Within r2SCAN, calcium dioxide in No. 15 is found to have an electron DOS effective mass of 3.7 m₀, an effective conduction band density of states (300 K) of 1.8e+20 cm⁻³, a ΔE to next CB of 0.82 eV, a hole effective mass of 1.5 m₀, a mh* (DOS) of 1.7 m₀ and an effective density of states in the valence band at room temperature of 5.7e+19 cm⁻³. Within r²SCAN+rVV10, Bi6MnTe10 in R-3m is found to have an electron DOS effective mass of 0.23 m₀, an effective conduction band density of states (300 K) of 2.8e+18 cm⁻³, an energy of the next same-spin conduction band above the lowest conduction band of 0.06 eV, a separation between the spin-up and spin-down conduction band minima of 0.01 eV, a hole effective mass of 0.54 m₀ and a mh* (DOS) of 0.35 m₀. ordered Cs1.5Rb0.5AgAs in No. 6 was studied in r²SCAN+rVV10, where its electron DOS effective mass equals 0.51 m₀, its effective conduction band density of states (300 K) equals 9e+18 cm⁻³, its ΔE to next CB equals 0.33 eV, its hole effective mass equals 2.1 m₀, its mh* (DOS) equals 2.0 m₀ and its effective density of states in the valence band at room temperature equals 6.9e+19 cm⁻³. NpCrSrO6 in No. 163 was studied in r2SCAN, where its electron DOS effective mass equals 6.2 m₀, its effective conduction band density of states (300 K) equals 3.9e+20 cm⁻³, its energy of the next same-spin conduction band above the lowest conduction band equals 0.00 eV, its separation between the spin-up and spin-down conduction band minima equals 1.09 eV, its hole effective mass equals 2.8 m₀ and its mh* (DOS) equals 1.6 m₀. potassium hexabromoselenate(IV) in No. 225 was studied in r²SCAN+rVV10, where its electron DOS effective mass equals 0.86 m₀, its effective conduction band density of states (300 K) equals 2e+19 cm⁻³, its ΔE to next CB equals 1.36 eV, its hole effective mass equals 1.4 m₀, its mh* (DOS) equals 6.0 m₀ and its effective density of states in the valence band at room temperature equals 3.7e+20 cm⁻³. AmSi2O2N2 in No. 1 was studied in r2SCAN, where its electron DOS effective mass equals 0.37 m₀, its effective conduction band density of states (300 K) equals 5.6e+18 cm⁻³, its energy of the next same-spin conduction band above the lowest conduction band equals 0.66 eV, its separation between the spin-up and spin-down conduction band minima equals 0.53 eV, its hole effective mass equals 48 m₀ and its mh* (DOS) equals 22 m₀. Within r2SCAN, Be2ZnSrF8 in No. 12 is found to have an electron DOS effective mass of 0.61 m₀, an effective conduction band density of states (300 K) of 1.2e+19 cm⁻³, a ΔE to next CB of 2.13 eV, a hole effective mass of 22 m₀, a mh* (DOS) of 27 m₀ and an effective density of states in the valence band at room temperature of 3.5e+21 cm⁻³. RbK5O3 in C2/m was studied in r²SCAN+rVV10, where its electron DOS effective mass equals 0.41 m₀, its effective conduction band density of states (300 K) equals 6.7e+18 cm⁻³, its ΔE to next CB equals 1.71 eV, its hole effective mass equals 4.9 m₀, its mh* (DOS) equals 11 m₀ and its effective density of states in the valence band at room temperature equals 8.9e+20 cm⁻³. Within r2SCAN, Al2GaCu3Se6 in No. 5 is found to have an electron DOS effective mass of 0.14 m₀, an effective conduction band density of states (300 K) of 1.4e+18 cm⁻³, a ΔE to next CB of 0.86 eV, a hole effective mass of 0.86 m₀, a mh* (DOS) of 0.93 m₀ and an effective density of states in the valence band at room temperature of 2.2e+19 cm⁻³. Within r2SCAN, NpCaSr2O6 in No. 14 is found to have an electron DOS effective mass of 6.0 m₀, an effective conduction band density of states (300 K) of 3.7e+20 cm⁻³, an energy of the next same-spin conduction band above the lowest conduction band of 0.00 eV, a separation between the spin-up and spin-down conduction band minima of 0.09 eV, a mh* (DOS) of 33 m₀ and an effective density of states in the valence band at room temperature of 4.8e+21 cm⁻³. MnCuKCl6 in No. 5 was studied in r²SCAN+U+rVV10, where its electron DOS effective mass equals 5.8 m₀, its effective conduction band density of states (300 K) equals 3.5e+20 cm⁻³, its energy of the next same-spin conduction band above the lowest conduction band equals 4.80 eV, its separation between the spin-up and spin-down conduction band minima equals 0.34 eV, its hole effective mass equals 14 m₀ and its mh* (DOS) equals 9.9 m₀. Within r²SCAN+rVV10, ordered Cs0.5Li0.5NdSe2 in No. 63 is found to have an electron DOS effective mass of 0.67 m₀, an effective conduction band density of states (300 K) of 1.4e+19 cm⁻³, a ΔE to next CB of 0.01 eV, a hole effective mass of 1.3 m₀, a mh* (DOS) of 3.6 m₀ and an effective density of states in the valence band at room temperature of 1.7e+20 cm⁻³. GaCu2AsSe4 in No. 121 was studied in r2SCAN, where its electron DOS effective mass equals 0.75 m₀, its effective conduction band density of states (300 K) equals 1.6e+19 cm⁻³, its ΔE to next CB equals 0.80 eV, its hole effective mass equals 0.71 m₀, its mh* (DOS) equals 1.8 m₀ and its effective density of states in the valence band at room temperature equals 6.2e+19 cm⁻³. C13H10Cl2O3S in No. 2 was studied in r²SCAN+rVV10, where its electron DOS effective mass equals 7.4 m₀, its effective conduction band density of states (300 K) equals 5e+20 cm⁻³, its ΔE to next CB equals 0.01 eV, its hole effective mass equals 17 m₀, its mh* (DOS) equals 14 m₀ and its effective density of states in the valence band at room temperature equals 1.3e+21 cm⁻³. Within r²SCAN+rVV10, Rb3Pb2US6 in C2/m is found to have an electron DOS effective mass of 2.1 m₀, an effective conduction band density of states (300 K) of 7.7e+19 cm⁻³, an energy of the next same-spin conduction band above the lowest conduction band of 0.01 eV, a separation between the spin-up and spin-down conduction band minima of 0.32 eV, a mh* (DOS) of 22 m₀ and an effective density of states in the valence band at room temperature of 2.7e+21 cm⁻³. Within r²SCAN+rVV10, NpPb2Cs2S6 in No. 12 is found to have an electron DOS effective mass of 8.6 m₀, an effective conduction band density of states (300 K) of 6.3e+20 cm⁻³, an energy of the next same-spin conduction band above the lowest conduction band of 0.01 eV, a hole effective mass of 1.2 m₀, a mh* (DOS) of 1.8 m₀ and an effective density of states in the valence band at room temperature of 5.8e+19 cm⁻³.